Computed values

[r²SCAN] Sc3ZnO (space group P6_3/m, no. 176), substitutional nitrogen on the oxygen site (N_O), site fraction 1/6: unit cell dimension a = 6.136 Å, cell parameter along the c axis = 5.162 Å, mean distance between the dopant and its 6 nearest neighbours = 2.176 Å, relative change in volume per atom = 0.645 %
[HSE06] CsPdO6I (space group P312, no. 149): unit cell dimension a = 5.134 Å, cell parameter along the c axis = 6.885 Å, ρ = 4.884 g/cc, average nearest-neighbor distance = 2.028 Å, minimum nearest-neighbour distance = 1.887 Å
[PBEsol] ScZnIn2, (001)-oriented film, t_film ≈ 7 Å, surface ∥ parent {0001}_hex: unit cell dimension a = 6.176 Å, lattice constant b = 10.40 Å, average nearest-neighbor distance = 2.902 Å, distance between the outermost atomic planes = 5.228 Å
[r²SCAN] L12 TiNi3 (space group Pm-3m): unit cell dimension a = 3.574 Å, ρ = 8.146 g/cc, average nearest-neighbor distance = 2.527 Å, average distance d_avg from Ni to the 12 nearest atoms = 2.527 Å
[r²SCAN] strontium zirconium oxide (SrZrO3) (space group Pnma, no. 62), substitutional tantalum on the zirconium site (Ta_Zr), site fraction 1/8: unit cell dimension a = 5.814 Å, lattice constant b = 8.205 Å, cell parameter along the c axis = 5.780 Å, mean distance between the dopant and its 6 nearest neighbours = 2.018 Å, relative change in volume per atom = -0.726 %
[r²SCAN] Cs2NaTlF6 (space group Fm-3m, no. 225), substitutional gold on the thallium site (Au_Tl), site fraction 1/4: unit cell dimension a = 8.969 Å, mean distance between the dopant and its 6 nearest neighbours = 2.132 Å, relative change in volume per atom = -0.781 %
[r²SCAN] Hf6PtSn (space group Pm-3, no. 200), substitutional silver on the platinum site (Ag_Pt), site fraction 1/4: unit cell dimension a = 5.485 Å, mean distance between the dopant and its 12 nearest neighbours = 3.104 Å, relative change in volume per atom = 0.761 %
[r²SCAN] Zr5NiZn4 (space group P4/mmm, no. 123): unit cell dimension a = 3.292 Å, cell parameter along the c axis = 16.54 Å, ρ = 7.190 g/cc, average nearest-neighbor distance = 2.847 Å, minimum nearest-neighbour distance = 2.793 Å
[r²SCAN] LaAg6Al6 (space group C2/m, no. 12): unit cell dimension a = 10.86 Å, lattice constant b = 9.175 Å, cell parameter along the c axis = 5.359 Å
[r²SCAN] Cu2ZnO4 (space group I4_1/amd, no. 141), substitutional gallium on the zinc site (Ga_Zn), site fraction 1/4 (remark: not the ground state): unit cell dimension a = 5.849 Å, cell parameter along the c axis = 8.260 Å, mean distance between the dopant and its 4 nearest neighbours = 1.869 Å, relative change in volume per atom = -0.001 %
[HSE06] Zn13Fe2S6Se9 (space group P1), close pair: unit cell dimension a = 6.859 Å, lattice constant b = 9.697 Å, cell parameter along the c axis = 10.48 Å, shortest Fe···Fe pair distance d_min = 3.784 Å
[HSE06] LaCoO3 (space group R-3c), Y substituting for La, 1 in 8: unit cell dimension a = 5.385 Å, cell parameter along the c axis = 12.88 Å, mean distance between the dopant and its 9 nearest neighbours = 2.506 Å, relative change in volume per atom = -0.878 %
[r²SCAN] Cu3PS4 (space group Pmn21), Sb substituting for S (site 2 of 3), 3.12% Sb: unit cell dimension a = 7.223 Å, lattice constant b = 6.326 Å, cell parameter along the c axis = 6.080 Å, mean distance between the dopant and its 4 nearest neighbours = 2.479 Å, relative change in volume per atom = 1.295 %
[r²SCAN] ordered Zr0.5Ti0.5N (space group P-3m1, no. 164): unit cell dimension a = 3.068 Å, cell parameter along the c axis = 10.63 Å
[r²SCAN] SiGe (space group P-6m2): unit cell dimension a = 3.906 Å, cell parameter along the c axis = 6.453 Å, ρ = 3.922 g/cc, average nearest-neighbor distance = 2.381 Å, minimum interatomic distance excluding H atoms = 2.365 Å
[HSE06] ZnBi2F8 (space group C2/m, no. 12), substitutional sulfur on the fluorine site (S_F) (next to 1 Bi and 1 Zn), site fraction 1/32: unit cell dimension a = 10.02 Å, lattice constant b = 7.291 Å, cell parameter along the c axis = 4.898 Å, mean distance between the dopant and its 2 nearest neighbours = 2.477 Å, relative change in volume per atom = 2.067 %
[r²SCAN] Cu4Zn3 (space group R-3), Al substituting for Zn, 1 in 12: unit cell dimension a = 10.90 Å, cell parameter along the c axis = 5.026 Å, mean distance between the dopant and its 8 nearest neighbours = 2.531 Å, relative change in volume per atom = 0.232 %
[r²SCAN] Mn2Fe4Ga2C (space group P4/mmm, no. 123): unit cell dimension a = 4.004 Å, cell parameter along the c axis = 6.766 Å
[r²SCAN] WTiSiC3 (space group P3m1, no. 156): unit cell dimension a = 3.178 Å, cell parameter along the c axis = 8.299 Å
[r²SCAN] Zr2CuAl5 (space group Pbam, no. 55): unit cell dimension a = 5.721 Å, lattice constant b = 11.39 Å, cell parameter along the c axis = 4.065 Å
[PBEsol] L10 CoPt (space group P4/mmm, no. 123), substitutional rhodium on the platinum site (Rh_Pt), site fraction 1/16: unit cell dimension a = 2.654 Å, cell parameter along the c axis = 3.667 Å, mean distance between the dopant and its 12 nearest neighbours = 2.617 Å, relative change in volume per atom = -0.323 %
[r²SCAN] V5B2Ge (space group Fmmm): unit cell dimension a = 8.183 Å, lattice constant b = 8.185 Å, cell parameter along the c axis = 10.82 Å
[PBEsol] V5Se4 (space group I4/m, no. 87), substitutional hafnium on the vanadium site (Hf_V) (12-fold site), site fraction 1/15: unit cell dimension a = 9.298 Å, cell parameter along the c axis = 3.258 Å, mean distance between the dopant and its 12 nearest neighbours = 2.724 Å, relative change in volume per atom = 2.064 %
[r²SCAN] CuPd6AuSn4 (space group P-3m1, no. 164): unit cell dimension a = 4.547 Å, cell parameter along the c axis = 11.31 Å